Calculated properties

r2SCAN+rVV10 predicts that wurtzite Al0.67Sc0.33N with O on 6.25% of the anion sites and compensating vacancies on 2.08% of the cation sites (stress-free, one quasi-random Al31Sc16N45O3 cell) has a static permittivity perpendicular to c (at fixed strain) of 9.23 and a static permittivity along c (at fixed strain) of 12.67.
r2SCAN+rVV10 gives the reaction OH* + APTES → C9H22NO3Si* + H2O (APTES = (3-aminopropyl)triethoxysilane) on methylated amorphous SiO2 with 2.8 Si-CH3/nm² and 1.4 OH/nm² (model of SiOCH) (simulation cell cross-section 1.45 nm²) (remark: one patch of a glass that a learned potential made; the slab may have a lower form) a length of the new Si-N bond in the product of 1.69 Å.
HSE06 on r2SCAN+rVV10 geometries predicts that HfO2:Zr (Pca2₁, Zr on 50% of cation sites) (fully relaxed Hf16Zr16O64 supercell, one special quasi-random structure) has a theoretical band gap (counting any defect levels) of 5.72 eV.
rev-vdW-DF2 gives adsorbed CH2N on N/Ti-terminated TiN(100) (remark: this method missed its lab check) a formation energy (against CH4(g), NH3(g) and H2(g)) of 1.84 eV.